Crystal & Space group & Functional & Result & expt. \\
\hline
rhombohedral CuGeO3 & R-3, #148 & r2SCAN meta-GGA & elastic constant (C15) 3.0 GPa & - \\
hexagonal Zr5Pb3Se & P6_3/mcm, #193 & r2SCAN meta-GGA & elastic constant (C11) 210 GPa; elastic constant (C12) 81.9 GPa; elastic constant (C13) 55.1 GPa; elastic constant (C33) 191 GPa; elastic constant (C44) 58.2 GPa & - \\
Ba2InSnO6 & Fm-3m & r2SCAN meta-GGA & elastic constant (C11) 237 GPa; elastic constant (C12) 74.4 GPa; elastic constant (C44) 49.2 GPa & - \\
triclinic C7H8Br2 & P-1, #2 & r2SCAN+rVV10 & elastic constant (C45) -2.2 GPa; elastic constant (C46) -1.6 GPa; elastic constant (C56) 1.2 GPa & - \\
orthorhombic Rb3SbS4 & Pnma, #62 & r2SCAN+rVV10 & elastic constant (C11) 33.1 GPa; elastic constant (C12) 15.6 GPa; elastic constant (C13) 10.0 GPa; elastic constant (C22) 28.6 GPa; elastic constant (C23) 11.0 GPa; elastic constant (C33) 29.8 GPa & - \\
monoclinic Ca3CoNb2O9 & P2_1/c, #14 & r2SCAN+U & elastic constant (C44) 68.7 GPa; elastic constant (C55) 76.0 GPa; elastic constant (C66) 75.1 GPa; elastic constant (C15) 6.0 GPa; elastic constant (C25) 4.9 GPa; elastic constant (C35) -1.7 GPa & - \\
triclinic Co2GeO3 & P-1, #2 & r2SCAN+U & elastic constant (C45) 6.2 GPa; elastic constant (C46) 2.5 GPa; elastic constant (C56) 6.6 GPa & - \\
La4GeP2Se & P2/m & r2SCAN+rVV10 & elastic constant (C46) 18.3 GPa & - \\
tetragonal La3Ga4Cl & I4/mcm, #140 & r2SCAN meta-GGA & elastic constant (C11) 153 GPa; elastic constant (C12) 27.4 GPa; elastic constant (C13) 23.2 GPa; elastic constant (C33) 161 GPa; elastic constant (C44) 41.9 GPa; elastic constant (C66) 45.3 GPa & - \\
triclinic Mn3TiO6 & P1, #1 & r2SCAN+U & elastic constant (C11) 255 GPa; elastic constant (C12) 105 GPa; elastic constant (C13) 108 GPa; elastic constant (C22) 234 GPa; elastic constant (C23) 83.7 GPa; elastic constant (C33) 224 GPa & - \\
orthorhombic Sc5As2Te2 & Cmce, #64 & r2SCAN meta-GGA & elastic constant (C44) 41.6 GPa; elastic constant (C55) 42.9 GPa; elastic constant (C66) 29.7 GPa & - \\
triclinic C13H17BO3 & P-1, #2 & r2SCAN+rVV10 & elastic constant (C24) -5.8 GPa; elastic constant (C25) 1.7 GPa; elastic constant (C26) -2.4 GPa; elastic constant (C34) 2.2 GPa; elastic constant (C35) 0.4 GPa; elastic constant (C36) -0.4 GPa & - \\
orthorhombic La5B4N9 & Pbcm, #57 & r2SCAN meta-GGA & elastic constant (C11) 256 GPa; elastic constant (C12) 91.4 GPa; elastic constant (C13) 81.9 GPa; elastic constant (C22) 225 GPa; elastic constant (C23) 74.5 GPa; elastic constant (C33) 227 GPa & - \\
BaSr5 & P-62m & r2SCAN meta-GGA & elastic constant (C11) 23.3 GPa; elastic constant (C12) 9.9 GPa; elastic constant (C13) 2.6 GPa; elastic constant (C33) 26.1 GPa; elastic constant (C44) 6.7 GPa & - \\
La3PtGa3 & C2/m & r2SCAN meta-GGA & elastic constant (C46) 12.2 GPa & - \\
α-NbO2 & I4_1/a, #88 & r2SCAN meta-GGA & elastic constant (C11) 395 GPa; elastic constant (C12) 125 GPa; elastic constant (C13) 175 GPa; elastic constant (C33) 391 GPa; elastic constant (C44) 91.6 GPa; elastic constant (C66) 55.8 GPa & C11 = 433 GPa (low-temperature phase (distorted rutile), at low temperature), C12 = 93 GPa (low-temperature phase (distorted rutile), single crystal, low temperature), C13 = 171 GPa (single crystal, 293 K), C33 = 388 GPa (low-temperature phase (distorted rutile), single crystal, low temperature), C44 = 94 GPa (single crystal, 293 K), C66 = 57 GPa (low-temperature phase (distorted rutile), at low temperature) \\
triclinic RbC2N7O6 & P-1, #2 & r2SCAN meta-GGA & elastic constant (C11) 14.8 GPa; elastic constant (C12) 7.0 GPa; elastic constant (C13) 7.0 GPa; elastic constant (C22) 20.3 GPa; elastic constant (C23) 7.2 GPa; elastic constant (C33) 21.6 GPa & - \\
La6Rh3Au & P21/m & r2SCAN meta-GGA & elastic constant (C46) -0.5 GPa & - \\
cubic TaMnFeSn & F-43m, #216 & r2SCAN meta-GGA & elastic constant (C11) 218 GPa; elastic constant (C12) 108 GPa; elastic constant (C44) 106 GPa & - \\
monoclinic BaMg11Zn & C2/m, #12 & r2SCAN meta-GGA & elastic constant (C11) 76.7 GPa; elastic constant (C12) 15.0 GPa; elastic constant (C13) 15.7 GPa; elastic constant (C22) 70.8 GPa; elastic constant (C23) 24.0 GPa; elastic constant (C33) 66.7 GPa & - \\
trigonal Ti3MoAl2 & P-3m1, #164 & r2SCAN meta-GGA & elastic constant (C11) 266 GPa; elastic constant (C12) 109 GPa; elastic constant (C13) 71.2 GPa; elastic constant (C33) 283 GPa; elastic constant (C44) 70.9 GPa; elastic constant (C14) 28.7 GPa & - \\
C14H12F2MnO6 & P21/c & r2SCAN+rVV10 & elastic constant (C11) 33.7 GPa; elastic constant (C12) 16.2 GPa; elastic constant (C13) 19.2 GPa; elastic constant (C22) 33.5 GPa; elastic constant (C23) 18.5 GPa; elastic constant (C33) 34.5 GPa & - \\
YCo2AlC & Cmcm & r2SCAN meta-GGA & elastic constant (C44) 58.7 GPa; elastic constant (C55) 105 GPa; elastic constant (C66) 77.3 GPa & - \\
tetragonal TiPd6Al & P4/mmm, #123 & r2SCAN meta-GGA & elastic constant (C11) 245 GPa; elastic constant (C12) 163 GPa; elastic constant (C13) 161 GPa; elastic constant (C33) 242 GPa; elastic constant (C44) 108 GPa; elastic constant (C66) 106 GPa & - \\